With r2SCAN, we obtain for the (110) N5Zr6 surface (space group C2/m) (13.9 Å film) an avg. NN distance rNN of 2.186 Å, a vertical distance between the film's topmost and bottommost nuclei of 12.92 Å and a separation of the closest pair of atoms of 2.082 Å.
With HSE06, we obtain for the (100) surface of InAl2Sb3 (space group C2) (13.3 Å film) an avg. NN distance rNN of 2.687 Å, a vertical distance between the film's topmost and bottommost nuclei of 11.60 Å and a separation of the closest pair of atoms of 2.634 Å.
Calculations on the (100) surface of GdMnO3 (space group Pnma) (11.1 Å film) with PBEsol (remark: not the ground state) yield an avg. NN distance rNN of 1.980 Å, a vertical distance between the film's topmost and bottommost nuclei of 10.15 Å and a separation of the closest pair of atoms of 1.845 Å.
With PBEsol, we obtain for the (100) surface of YFeSi (space group P4/nmm) (12.0 Å film) an avg. NN distance rNN of 2.444 Å, a vertical distance between the film's topmost and bottommost nuclei of 10.00 Å and a separation of the closest pair of atoms of 2.286 Å.
With r2SCAN, we obtain for the (10-11) CPd2V2 surface (space group R-3m) (7.3 Å film) an avg. NN distance rNN of 2.239 Å, a vertical distance between the film's topmost and bottommost nuclei of 6.269 Å and a separation of the closest pair of atoms of 1.963 Å.
With HSE06, we obtain for the (10-10) IrNaS2 surface (space group P-3m1) (6.3 Å film) an avg. NN distance rNN of 2.426 Å, a vertical distance between the film's topmost and bottommost nuclei of 4.944 Å and a separation of the closest pair of atoms of 2.296 Å.
With rVV10, we obtain for a (11-20) thin film of HgI2Mg (about 8 Å thick (on the ordered crystal's own axes), with Cl for the outermost I) an avg. NN distance rNN of 2.732 Å, a z_max − z_min of the atomic positions of 6.842 Å and a dNN between a substituted site and the rest of the film of 2.391 Å.
With r2SCAN, we obtain for the (10-10) surface of La3RuIn (space group P63/mmc) (19.5 Å film) an avg. NN distance rNN of 2.941 Å, a vertical distance between the film's topmost and bottommost nuclei of 17.84 Å and a separation of the closest pair of atoms of 2.667 Å.
With HSE06+D3, we obtain for a 2D sheet of AuPS2 (space group Pm) (2 layers) an avg. NN distance rNN of 2.102 Å, a z_max − z_min of the atomic positions of 8.159 Å and a mean interlayer distance of 5.228 Å.
Calculations on the (010) CoO6ReSr2 surface (space group P21/c) (8.3 Å film) with r2SCAN (remark: not the ground state; doubtful) yield an avg. NN distance rNN of 1.970 Å, a vertical distance between the film's topmost and bottommost nuclei of 8.086 Å and a separation of the closest pair of atoms of 1.740 Å.
Calculations on the (11-20) surface of Mn4NiAuN2 (space group P-6m2) (7.0 Å film) with PBEsol yield an avg. NN distance rNN of 2.038 Å, a vertical distance between the film's topmost and bottommost nuclei of 5.746 Å and a separation of the closest pair of atoms of 1.852 Å.
With PBEsol, we obtain for the (100) surface of CrFe2Rh (space group I4/mmm) (3.6 Å film) an avg. NN distance rNN of 2.316 Å, a vertical distance between the film's topmost and bottommost nuclei of 1.744 Å and a separation of the closest pair of atoms of 2.257 Å.
With PBEsol, we obtain for the (11-20) Co3CuRu surface (space group R3m) (3.8 Å film) an avg. NN distance rNN of 2.334 Å, a vertical distance between the film's topmost and bottommost nuclei of 2.432 Å and a separation of the closest pair of atoms of 2.190 Å.
Calculations on the (010) Br3CsK2 surface (space group Immm) (6.9 Å film) with HSE06 yield an avg. NN distance rNN of 3.355 Å, a vertical distance between the film's topmost and bottommost nuclei of 4.037 Å and a separation of the closest pair of atoms of 3.295 Å.
Calculations on the (100) Ni4Pd3Pt surface (space group I4/mmm) (5.7 Å film) with r2SCAN yield an avg. NN distance rNN of 2.582 Å, a vertical distance between the film's topmost and bottommost nuclei of 3.878 Å and a separation of the closest pair of atoms of 2.547 Å.
Calculations on a (101) film of BaPt4Al4 (about 8 Å thick (on the ordered crystal's own axes), with Ga for the outermost Al) with PBEsol yield an avg. NN distance rNN of 2.516 Å, a z_max − z_min of the atomic positions of 7.140 Å and a dNN between a substituted site and the rest of the film of 2.464 Å.
With r2SCAN, we obtain for the (11-20) Ca2CuNi3Si2 surface (space group P3m1) (7.9 Å film) an avg. NN distance rNN of 2.419 Å, a vertical distance between the film's topmost and bottommost nuclei of 6.386 Å and a separation of the closest pair of atoms of 2.212 Å.
With PBEsol, we obtain for the (11-20) AuLaSn surface (space group P63mc) (9.5 Å film) an avg. NN distance rNN of 2.859 Å, a vertical distance between the film's topmost and bottommost nuclei of 7.487 Å and a separation of the closest pair of atoms of 2.799 Å.
Calculations on the (11-20) AlCTa2 surface (space group R3m) (9.2 Å film) with r2SCAN yield an avg. NN distance rNN of 2.275 Å, a vertical distance between the film's topmost and bottommost nuclei of 7.622 Å and a separation of the closest pair of atoms of 2.045 Å.
Calculations on the (010) FeGeMn surface (space group Pmmn) (3.8 Å film) with r2SCAN yield an avg. NN distance rNN of 2.471 Å, a vertical distance between the film's topmost and bottommost nuclei of 2.417 Å and a separation of the closest pair of atoms of 2.370 Å.
With HSE06, we obtain for the (100) CdMgS2 surface (space group Pna21) (10.6 Å film) an avg. NN distance rNN of 2.419 Å, a vertical distance between the film's topmost and bottommost nuclei of 8.674 Å and a separation of the closest pair of atoms of 2.324 Å.
With r2SCAN, we obtain for the (001) In5Ir2 surface (space group C2/c) (3.8 Å film) an avg. NN distance rNN of 2.705 Å, a vertical distance between the film's topmost and bottommost nuclei of 4.844 Å and a separation of the closest pair of atoms of 2.564 Å.
With r²SCAN+D3(BJ), we obtain for a 2D sheet of GeSeTe (space group P3m1) (4 layers) an avg. NN distance rNN of 2.652 Å, a z_max − z_min of the atomic positions of 22.93 Å and a mean interlayer distance of 6.553 Å.
Calculations on a 2D sheet of cobalt(II) hexafluoroantimonate (CoSb2F12) (space group P-1) (1 layer) with r²SCAN+rVV10 yield an avg. NN distance rNN of 1.904 Å, a z_max − z_min of the atomic positions of 7.333 Å, an a-axis lattice constant of 4.933 Å and a cell parameter along the b axis of 5.351 Å.